According to r²SCAN, orthorhombic Bi2SrNaO6 in Pmc2_1 has a crystallographic density D_x of 7.23 g/cc, a cohesion energy of 4.08 eV per atom and an electronic DOS g(E_F) of 0.118 per eV per atom.
Measurements on LiYF4 (scheelite, I41/a) find a density of 3.99 g/cm³. According to r²SCAN, tetragonal LiYF4 (lithium yttrium fluoride) in P4/nbm has a crystallographic density D_x of 4.06 g/cc and an energy above the convex hull of competing phases of 17 meV atom⁻¹.
According to r²SCAN, hexagonal AgRh6Ge3As in P-6m2 has a crystallographic density D_x of 10.22 g/cc, a cohesion energy of 4.99 eV per atom and an electronic DOS g(E_F) of 0.358 per eV per atom.
At the r2SCAN+rVV10 level, monoclinic AlTlSi3P4 in Cm shows a crystallographic density D_x of 3.45 g/cc and a cohesion energy of 4.06 eV per atom.
According to r²SCAN, rhombohedral ordered Zr0.5Ti0.5C in R-3m has a crystallographic density D_x of 5.83 g/cc, an energy above the convex hull of competing phases of 64 meV atom⁻¹, a cohesion energy of 7.32 eV per atom and an electronic DOS g(E_F) of 0.13 per eV per atom.
At the r²SCAN level, Pt4Si in I4/mcm shows a crystallographic density D_x of 17.61 g/cc, a cohesion energy of 5.87 eV per atom and an electronic DOS g(E_F) of 0.493 per eV per atom.
At the r²SCAN level, ZnAl8As9 in I-4m2 shows a crystallographic density D_x of 3.86 g/cc, an energy above the convex hull of competing phases of 37 meV atom⁻¹, a cohesion energy of 3.66 eV per atom and an electronic DOS g(E_F) of 0.29 per eV per atom.
According to r²SCAN, cubic TlRh3C in Pm-3m has a crystallographic density D_x of 12.51 g/cc, an energy above the convex hull of competing phases of 42 meV atom⁻¹, a cohesion energy of 5.17 eV per atom and an electronic DOS g(E_F) of 0.17 per eV per atom.
As measured, LuAlO3 (Pnma) has a density of 8.4 g/cm³ (298 K, Ce-activated). At the r²SCAN level, LuAP (lutetium orthoaluminate) shows a crystallographic density D_x of 8.37 g/cc, an energy above the convex hull of competing phases of 8 meV atom⁻¹ and a cohesion energy of 6.90 eV per atom.
According to r²SCAN, rhombohedral Pt3Er4 in R-3m has a crystallographic density D_x of 13.12 g/cc, an energy above the convex hull of competing phases of 45 meV atom⁻¹ and an electronic DOS g(E_F) of 0.63 per eV per atom.
At the r²SCAN level, triclinic Al3Li7O8 in P-1 shows a crystallographic density D_x of 2.53 g/cc, an energy above the convex hull of competing phases of 41 meV atom⁻¹ and a cohesion energy of 5.08 eV per atom.
According to r²SCAN, hexagonal Ti3MgC2 in P6_3/mmc has a crystallographic density D_x of 3.87 g/cc, an energy above the convex hull of competing phases of 34 meV atom⁻¹, a cohesion energy of 5.88 eV per atom and an electronic DOS g(E_F) of 0.40 per eV per atom.